Simulation summary

formula, symmetry, system, functional, remark, result
Co3IrGeSi3, R3, -, PET-OMat-S (machine-learned potential), -, volume 12 Å³ per atom
Li2CdSnS4, I-42m, -1.5% biaxial strain in the (001) plane, PBEsol, without LO-TO splitting, top optical phonon 382 cm⁻¹
In2Ga3BP6, Pmm2, -, HSE06, -, computed smallest direct gap 1.094 eV; hole mass (harmonic mean over directions) 0.260 m_e
MoPt3, Pmmn, +0.8% biaxial strain in the (100) plane, r2SCAN, -, "density of states within about 0.2 eV of the Fermi level 0.677 states/eV per atom; energy relative to the unstrained cell 3.131 meV/atom; mean in-plane stress, positive in tension 3.936 GPa"
ordered AlP0.25As0.25Sb0.5, R3m, -, r2SCAN, -, density 3.734 g/cm³; mean distance to the nearest neighbour 2.497 Å; lattice constant a 4.154 Å; lattice constant c 40.83 Å; mean distance from the Al site to its 4 nearest neighbours 2.549 Å
Sn2PbSi, P-6m2, -1% uniaxial strain along [0001], r2SCAN, -, lowest optical phonon at the zone centre (negative if imaginary) 19.52 cm⁻¹
ordered Ba0.5Sr0.5SbO2Cl, Amm2, -, r²SCAN+D3(BJ)-ATM, -, mean electronic relative permittivity 3.823; long-wavelength refractive index (mean over directions) 1.955
Mn2VO4, C2/m, on the lattice of Zn2VO4, rMS-RPBEl, -, net moment 1.6 μB per atom
L12 PtAu3, Pm-3m, -, PET-MAD-S 1.6 (machine-learned potential), -, volume 17 Å³ per atom
Ca2Rh3As, R-3m, -1% biaxial strain in the (0001) plane, TPSS, -, density of states within about 0.2 eV of the Fermi level 0.514 states/eV per atom
Cu2SnSTe2, Cmc21, -, r2SCAN, -, energy of formation -0.2 eV per atom
dicobalt silicide, Fm-3m, -, PBEsol, -, net moment 0.2 μB per atom